DFT results

1. Mo in Im-3m, F migration by the interstitial mechanism, path: the lowest for long-range travel: PBEsol E_m 0.24 eV
2. amorphous indium gallium zinc oxide with an atomic ratio of In:Ga:Zn = 1:1:4, In atom (with a share of the trapped electrons; neighbours O at 2.10, 2.18, 2.23 and 2.26 Å; nearest metal In at 2.79 Å; 2.48 Å from the defect) at interstitial H (charge -1; as a hydroxyl; nearest metals In at 2.5 Å, Zn at 2.7 Å, Zn at 2.7 Å, Zn at 2.7 Å and Zn at 2.7 Å): HSE06 on r2SCAN geometries (remark: such values missed their lab check, which had only other elements; a learned potential made the glass; metals trap two of the electrons, and in HSE06 such forms are almost never as stable as charge +1; includes a lasting rearrangement of the glass) indium-115 quadrupolar coupling C_Q 174 MHz, electric field gradient asymmetry parameter 0.64
3. polar Pca2_1 Hf0.5Zr0.5O2(001) slab between the O faces of two RuO2(100) electrodes shorted together, 8 cation planes thick, ordered alloy, rutile RuO2 strained to fit the film, abrupt single-domain model, polarization counted from cubic fluorite, polarized from bottom to top, with one O vacancy in the outermost layer at the top interface, one per 79 Å², neutral cell, planes counted from the interface that the polarization points away from: r2SCAN+rVV10 (remark: not checked against measurements; the film became distorted at an interface) Bader charge averaged over the cations in cation plane 7 2.66 e, Bader charge averaged over the cations in cation plane 8 2.61 e
4. the gas-phase dissociative electron attachment e⁻ + HfCpH3 → HfH3 + Cp⁻: ωB97M-V//ωB97X-D3(BJ) (remark: not checked against measurements) reaction threshold energy from thermochemistry at 0 K 3.21 eV
5. amorphous In-Ga-Zn oxide (In:Ga:Zn = 2:2:1), O atom (bonded to 2 In and 2 Zn; 3.57 Å from the defect) at interstitial H (charge +1; as a hydroxyl; nearest metals In at 2.5 Å, In at 2.7 Å, In at 2.7 Å, In at 2.7 Å and Zn at 2.7 Å): HSE06 on r2SCAN geometries (remark: such values missed their lab check; a learned potential made the glass; includes a lasting rearrangement of the glass) C_Q (e²qQ/h) of ¹⁷O 2.91 MHz
6. α-quartz silicon(IV) oxide, (C_O–B_Si) defect complex, charge 0, spin 1/2, about C1 symmetry, nucleus: B with 2 O at 1.35 to 1.36 Å and 1 C at 1.55 Å, part of the defect, 1.55 Å from the atom with the most spin: HSE06 (remark: in a test radical the isotropic part was over 25% off the all-electron value) a_iso(¹¹B) -33.9 MHz, b(¹¹B) (A∥ = a + 2b) 1.87 MHz
7. diamond cubic Si in Fd-3m, Ge on Si's site next to a vacancy of Si, net spin 1 μB at charge +1 and 0 μB at charge 0: HISS (remark: the spin is unsure; a lower electronic state was found; from an extrapolated curve; such values missed their lab check) E_rel (q = +1, from the q = 0 geometry) 0.58 eV, Huang–Rhys S of the final charge state +1 after a vertical transition at the geometry of charge state 0 40
8. H-precovered GaN(0001), reaction site excepted, reaction NH2* + H* → NH3(g) (recombinative desorption) at two neighbouring top atoms (Ga-NH2 and Ga-H), 0.75 ML H coverage, 1.05 nm² surface cell: transition-state theory on r2SCAN+rVV10 (remark: this method missed its lab check on barriers; the products lie above the transition state; the surface rearranged as it relaxed) log10 of the rate coefficient for crossing the barrier, in s⁻¹, at 700 °C 5.7, log10 of the rate coefficient for crossing the barrier, in s⁻¹, at 900 °C 7.1, log10 of the rate coefficient for crossing the barrier, in s⁻¹, at 1100 °C 8.1
9. CH2* → CH* + H* on Ru(0001): harmonic transition-state theory on rev-vdW-DF2 (remark: this method missed its lab check on barriers) log10 k_f(200 °C) in s⁻¹ 12.9, log10 k_f(300 °C) in s⁻¹ 12.9, log10 k_f(400 °C) in s⁻¹ 13.0, log10 of the reverse reaction rate per site in s⁻¹ at unit coverages and 300 °C 7.4
10. amorphous gallium-zinc oxide (1:2 Ga:Zn), O atom (bonded to 2 Ga and 2 Zn; 3.41 Å from the defect) at an O vacancy (charge +2; the missing O was bonded to 1 Ga and 2 Zn; nearest metals Zn at 2.5 Å, Zn at 2.5 Å, Ga at 2.9 Å, Ga at 3.1 Å and Ga at 3.4 Å): r2SCAN (remark: not checked against measurements; a learned potential made the glass; includes a lasting rearrangement of the glass; without the cell's charged background, about 0.2 eV higher per unit of positive charge; with the core hole its sign may differ) initial-state O 1s core-level shift (CLS) from the mean O binding energy in the defect-free film 0.21 eV, defect-induced initial-state shift in the O 1s binding energy of the same atom -0.08 eV
11. amorphous Al2O3 with 7.2 OH per nm², surface O atom (bonded to 3 Al; accepting an H bond from O; 2.9 Å below the adsorbate-free surface's top heavy atom) beside intact adsorbed SiHCl3, coverage 0.90 per nm²: r2SCAN on r2SCAN+rVV10 geometries (remark: one small patch, and a learned potential made the glass; the surface is metastable, as it has a lower form; at best metastable, as a reacted form is lower; a bond of the surface opens) ground-state partial charge on O from Bader analysis -1.63 e, final-state Bader charge of O, including the core-hole charge -0.94 e
12. cleavage of bromine from surface-bound SiBr2I2, with SiBrI2 and Br both staying adsorbed, on tetragonal WSi2(112) terminated by silicon: harmonic transition-state theory on r2SCAN+rVV10//rev-vdW-DF2 (remark: the same calculation in rev-vdW-DF2 missed its lab check on barriers; an adsorbate has partly split; a pose with a barely broken bond is lower) log10 k_f(200 °C) in s⁻¹ 10.0, log10 k_f(300 °C) in s⁻¹ 10.4, log10 k_f(400 °C) in s⁻¹ 10.7
13. TiO2:In,Ta (rutile, 4 In_Ti + 4 Ta_Ti in 8 f.u.), lowest-energy arrangement identified, zero stress, space group P-421m: PBEsol (remark: not checked against measurements) minimum Γ-point optical phonon wavenumber (24-atom cell, without LO/TO splitting) 57 1/cm, maximum zone-center optical frequency ω_max for the 24-atom cell excluding LO-TO splitting 841 1/cm
14. reaction MoOCl4* + Si* → MoOCl3* + SiCl* on Si-terminated tetragonal MoSi2(112) precovered with 16.9 Si per nm², A = 1.24 nm²: optB88-vdW//rev-vdW-DF2 (remark: the same calculation in rev-vdW-DF2 missed its lab check on clean surfaces' barriers; the surface itself rearranges; the layer rearranges into a lower form than its reference; the layer has a lower arrangement that the search missed; the barrier may be too high, as the path starts above the reactants' lowest state; the barrier may be too low, as DFT didn't follow the whole path; DFT didn't follow the whole path) activation barrier from reactants adsorbed at infinite separation 1.18 eV
15. gaseous ZrCl3(OCH2CF3)⁻, doublet, anion of: trichloro(2,2,2-trifluoroethoxo)zirconium: ωB97X-D3(BJ) ZPVE 1.366 eV
16. adsorbed HF on bare Cu(111), adsorbed without dissociation, 1.14/nm²: r2SCAN+rVV10 adsorbate net charge from Bader analysis -0.05 e, adsorption-induced work function change 0.15 eV
17. β1-NiZn: r2SCAN (VASP) (remark: not checked against measurements) total Fermi surface area, summed over both spins 31.0 Å⁻², ⟨v_F⟩ 8.35 ×10⁵ m/s, Fermi-level DOS per atom 0.271 states/(eV atom)
18. the reaction CHCHCHC* → CHCHC* + CH* on Si-terminated ZrSi2(021) (axes c < a < b): rev-vdW-DF2 length of the breaking C-C bond at the TS 2.25 Å, ν‡ (magnitude of the imaginary frequency, fixed slab) 314 1/cm, net charge on the adsorbate at the saddle point (Bader partitioning) -3.30 e, ΔZPE‡ (forward) -0.09 eV
19. amorphous indium gallium zinc oxide with an atomic ratio of In:Ga:Zn = 3:1:1, O atom (bonded to 1 In, 1 Ga and 1 Zn at 1.92 to 2.16 Å), quenched structure 2, no defects: r2SCAN (remark: such values missed their lab check; a learned potential made the glass) C_Q (e²qQ/h) of ¹⁷O 3.95 MHz, electric field gradient asymmetry parameter 0.25
20. amorphous Si3N4 substrate (NH2 density 4.3/nm², NH density 4.3/nm²) after HBr-eliminating chemisorption of the MoO2Br2 precursor on N-H* to give N-MoO2Br*, reaction MoO2Br* + H2 → MoHO2* + HBr, supercell area 1.16 nm², p_gas = 10 Pa: transition-state theory on r2SCAN+rVV10 (remark: not checked against measurements; its edge-sharing tetrahedra may be unusually reactive; one patch of a glass that a learned potential made; the precursor's own reaction is doubtful; the slab has a lower form) E_a(from adsorbed state, 250 °C) in the Arrhenius rate law 1.16 eV, log10 of the attempt frequency for reaction from the adsorbed state in s⁻¹ at 250 °C 9.9, log10 of the surface reaction rate constant relative to the adsorbed state, k in s⁻¹, T = 250 °C -1.3, log10 of the fraction of impinging molecules that react at 250 °C -14.2
21. TaF5 + SiCl4 → TaClF4 + SiCl3F (gas-phase ligand exchange): transition-state theory with Eckart tunneling on PW6B95-D3(BJ)//ωB97X-D3(BJ) (remark: not checked against measurements) decadic logarithm of the reaction rate constant in cm³ per molecule per second at 100 °C in the high-pressure limit -21.9, decadic logarithm of the reaction rate constant in cm³ per molecule per second at 200 °C in the high-pressure limit -20.4, decadic logarithm of the reaction rate constant in cm³ per molecule per second at 300 °C in the high-pressure limit -19.3, decadic logarithm of the reaction rate constant in cm³ per molecule per second at 400 °C in the high-pressure limit -18.6
22. gas-phase oxidative addition MoCp(CO)(NO) + HCl → MoHCpCl(CO)(NO): PBE0-D3(BJ)//ωB97X-D3(BJ) (ωB97X-V for some structures) (remark: the same calculation in ωB97M-V missed its lab check on transition metals' reaction enthalpies) 298 K reaction enthalpy -161.7 kJ mol⁻¹
23. wurtzite BeO in P63mc, B on O's site: r2SCAN (remark: the spin is unsure) number of singly occupied orbitals in the -2 charge state 1, number of singly occupied orbitals in the -3 charge state 0.0
24. amorphous indium gallium zinc oxide with an atomic ratio of In:Ga:Zn = 2:3:1, O atom (bonded to 4 In at 2.12 to 2.45 Å), quenched structure 2, no defects: r2SCAN with semicore states (remark: such values missed their lab check; a learned potential made the glass) C_Q (e²qQ/h) of ¹⁷O 2.92 MHz